{"compound": "TaGaBa₂O₆", "space_group": "P3̄m1", "system": "(101̄2)-oriented surface", "method": "r2SCAN", "surface energy γ [J/m²]": 1.10}
{"compound": "Zn₃Pd₃RhLi", "space_group": "R3̄m", "system": "(011̄2)-oriented surface", "method": "r2SCAN", "surface energy γ [J/m²]": 1.70}
{"compound": "RhPd6Ag7Zn6", "space_group": "Cm", "system": "(401) surface", "method": "r2SCAN", "surface energy γ [J/m²]": 1.09}
{"compound": "Sn₈Ni₇Mg₉", "space_group": "F4̄3m", "system": "(331)-oriented surface, no spin", "method": "r2SCAN", "surface energy γ [J/m²]": 1.01}
{"compound": "Sn₄TeS₃", "space_group": "R3", "system": "(32̄1̄2)-oriented surface", "method": "r²SCAN+rVV10", "surface energy γ [J/m²]": 0.33}
{"compound": "Mn2Fe7Si3", "space_group": "Cmcm", "system": "(310) surface", "method": "r2SCAN", "remark": "perhaps lowered by a distortion", "surface energy γ [J/m²]": 1.73}
{"compound": "TlO₂H", "space_group": "R3m", "system": "(0001)-oriented surface", "method": "r²SCAN+rVV10", "remark": "may be polar", "surface energy γ [J/m²]": 0.48}
{"compound": "In₂TeSe", "space_group": "R3m", "system": "(011̄8)-oriented surface", "method": "r2SCAN", "remark": "may be polar", "surface energy γ [J/m²]": 0.32}
{"compound": "AuCs₂H₂", "space_group": "P4/mnc", "system": "(101)-oriented surface", "method": "r²SCAN+rVV10", "remark": "perhaps lowered by a distortion", "surface energy γ [J/m²]": 0.17}
{"compound": "Mo₈Pd₇Nb₄Se₈S₁₆", "space_group": "R3m", "system": "(0001)-oriented surface", "method": "r2SCAN", "surface energy γ [J/m²]": 0.22}
{"compound": "NbTaB₂", "space_group": "Pmn2₁", "system": "(011)-oriented surface", "method": "r2SCAN", "surface energy γ [J/m²]": 3.65}
{"compound": "BaScN3", "space_group": "Cmme", "system": "(111) surface", "method": "r²SCAN+rVV10", "surface energy γ [J/m²]": 0.82}
{"compound": "AlFeLa₂O₆", "space_group": "R3̄", "system": "(011̄8)-oriented surface", "method": "r²SCAN+U", "surface energy γ [J/m²]": 1.44}
{"compound": "CrSi₂N₄", "space_group": "P6₃/mmc", "system": "(101̄0)-oriented surface", "method": "r²SCAN+rVV10", "surface energy γ [J/m²]": 3.80}
{"compound": "Fe3Ga2", "space_group": "P4/mmm", "system": "(001) surface", "method": "r2SCAN", "surface energy γ [J/m²]": 1.89}
{"compound": "Fe₃Mn₃Zr₄Si₂", "space_group": "P6̄m2", "system": "(112̄2)-oriented surface", "method": "r2SCAN", "surface energy γ [J/m²]": 2.03}